## amorphous InGaZnO4 (a-InGaZnO4), O atom (bonded to 2 In, 1 Ga and 1 Zn; 3.28 Å from the defect) at an O vacancy holding two H (charge +2; as one H on metal and a hydroxyl; the missing O was bonded to 2 Ga and 1 Zn; nearest metals Ga at 2.0 Å, Zn at 2.1 Å, Ga at 2.5 Å, Ga at 3.1 Å and In at 3.4 Å)
r²SCAN results
remark: not checked against measurements; a learned potential made the glass; without the cell's charged background, about 0.2 eV higher per unit of positive charge; with the core hole its sign may differ
initial-state contribution to the O 1s binding energy shift from the average over O atoms in the defect-free film: 0.52 eV
initial-state ΔBE(O 1s) vs. the same atom without the defect: 0.40 eV

## Mo_Rh substitutional defect 3.3 Å beneath the Si-terminated MnP-type RhSi(011) surface, crystal axes b, a, c in order of increasing length
r2SCAN+rVV10 on rescaled rev-vdW-DF2 geometries results
remark: the same calculation in rev-vdW-DF2 missed its lab check on pure metals
reaction energy ΔE for host + Mo(s) → Mo-substituted host + Rh(s): 2.10 eV

## adsorbate-free Ir(111), Cl atom (bonded to Ga) of intact adsorbed GaCl3, areal coverage of 0.98 per square nanometer
PBEsol ΔSCF on r2SCAN+rVV10 geometries results
remark: its lab check passed, but had no case like this; at best metastable, as a reacted form is lower; a charge-transfer final state, so the main line may lie higher
Fermi-referenced Cl 2p3/2 XPS binding energy calibrated to a single measured peak: 198.00 eV

## gaseous PH2(NEtMe)
PBE0-D3(BJ) results
molecular dipole: 1.48 D
HOMO energy level: -6.51 eV
calculated energy difference between the LUMO and the HOMO: 6.24 eV
zero-point vibrational energy (ZPVE): 338.1 kJ/mol
standard absolute molar entropy, 298 K: 350 J/(mol K)
harmonic frequency of the strongest IR band: 2272 cm⁻¹

## amorphous SiO2 surface bearing 4.1 OH groups per nm², reaction O-H* + HfCp(NMe2)3 → O-Hf(C5H5)(NMe2)2* + HNMe2 (HfCp(NMe2)3 = (cyclopentadienyl)tris(dimethylamido)hafnium) at a full inhibitor layer of butyl(dimethylamino)dimethylsilane (bound by SiMe2(nBu)(NMe2) + H* → SiC6H15* + C2H7N; 2.1 per nm²), less one molecule per cell,, in-plane cell area 1.45 nm², pressure of the gas 10 Pa
transition-state theory on optB88-vdW//r2SCAN+rVV10 results
remark: not checked against measurements; an unconfirmed saddle; one patch of a glass that a learned potential made; the slab has a lower form; with estimated vibrations
Arrhenius parameter Ea for the rate constant from the adsorbed state at 250 °C: 0.08 eV
decadic logarithm of the rate coefficient in s⁻¹ for reaction out of the adsorbed state at 250 °C: 11.0
log10 of the back-reaction rate constant in s⁻¹ at 250 °C: 5.5
lg of the reactive collision probability at the surface at 250 °C: 0.0

## isolated neutral B–Sr atom pair, state: lowest found, energy reference: free atoms
scalar-relativistic r2SCAN results
remark: not checked against measurements
pair potential V(r) at r = 0.4 Å: 826.4 eV
pair potential V(r) at r = 0.45 Å: 600.6 eV
pair potential V(r) at r = 0.5 Å: 447.1 eV
pair potential V(r) at r = 0.6 Å: 265.0 eV
pair potential V(r) at r = 0.7 Å: 167.0 eV
pair potential V(r) at r = 0.8 Å: 106.8 eV

## polar orthorhombic ZrO2 whose cation sites are 6.25% Gd and 3.12% Ge, with 1.56% of the O sites vacant to compensate, 0 GPa, one Zr29Gd2GeO63 quasirandom supercell, spatially uniform +P to −P switching, cross-plane oxygen motion through Pbcm
GGA-PBEsol results
remark: not checked against measurements
transition-state energy for polarization switching, relative to the initial polar state: 124.3 meV per formula unit
energy of the polarization-reversed state with respect to the starting state, for a fixed dopant arrangement: 7.4 meV per formula unit
½ΔP on switching, c-axis component: 69.7 μC/cm²

## pristine (101) facet of anatase TiO2, Br atom (bonded to Ti of the surface; accepting an H bond from O) of reacted HBr (split into Br (on Ti) and H (on O)), areal coverage of 0.86 per square nanometer
r2SCAN+rVV10 results
remark: other products may be lower
Br–Ti bond length to the surface: 2.48 angstrom
H···acceptor distance of the hydrogen bond accepted from O: 2.47 angstrom
perpendicular height above the outermost heavy atom of the adsorbate-free substrate: 1.7 angstrom